Calculated properties

We ran a mean-field microkinetic model on optB88-vdW//rev-vdW-DF2 (worse than guessing on published processes) on thermal ALD of IrSi on Si-terminated IrSi(011) (axes b < a < c) from Ir(CH2CHCH2)3, then SiH3CH3 (doses: 10 Pa for 2 s then 100 Pa for 10 s, with 5 s purges) (remark: this model missed its lab check; growth from the precursor alone may be false; the model has no sink for the precursor's carbon, so any that stays limits growth; self-limited growth, with solid C favoured) and found that its net Ir growth per cycle (200 °C) is 0.75 atoms/nm² and its net Si growth per cycle (200 °C) is 1.0 atoms/nm².